DFT results

r2SCAN+rVV10 predicts that orthorhombic PoO(TeO3) (space group Ima2) has a bulk modulus B_0 of 47 GPa.